- a-InGaZnO4, O atom (bonded to 2 In, 1 Ga and 1 Zn; 3.59 Å from the defect) at interstitial H (charge -1; as a hydroxyl; nearest metals Ga at 2.5 Å, Ga at 2.7 Å, In at 2.8 Å, Ga at 3.2 Å and Zn at 3.2 Å): r²SCAN (remark: such values missed their lab check; a learned potential made the glass; it may ionize in a larger cell; metals trap two of the electrons, and in HSE06 such forms are almost never as stable as charge +1; includes a lasting rearrangement of the glass) C_Q(¹⁷O) 2.63 MHz, electric field gradient asymmetry parameter 0.83
- amorphous In-Ga-Zn-O (In:Ga:Zn = 1:3:6), O atom (bonded to 1 In and 3 Zn; 3.52 Å from the defect) at interstitial H (charge +1; as a hydroxyl; nearest metals Ga at 2.4 Å, Zn at 2.4 Å, Ga at 2.6 Å, In at 2.9 Å and Ga at 3.1 Å): r²SCAN (remark: such values missed their lab check; a learned potential made the glass) C_Q(¹⁷O) 1.55 MHz, electric field gradient asymmetry parameter 0.34
- amorphous In-Ga-Zn-O (In:Ga:Zn = 4:1:1), O atom (bonded to 3 In; 3.46 Å from the defect) at an O vacancy holding two H (charge 0; as two H on metals; the missing O was bonded to 4 In; nearest metals In at 2.2 Å, In at 2.2 Å, In at 2.2 Å, In at 2.3 Å and In at 3.7 Å): LAK on r2SCAN geometries (remark: such values missed their lab check; a learned potential made the glass; includes a lasting rearrangement of the glass) C_Q(¹⁷O) 4.40 MHz
- amorphous In-Ga-Zn-O (In:Ga:Zn = 4:2:3), O atom (bonded to 2 In and 1 Zn at 1.89 to 2.07 Å), sample 3, generated by quenching, no defect introduced: LAK on r2SCAN geometries (remark: such values missed their lab check; a learned potential made the glass) C_Q(¹⁷O) 4.89 MHz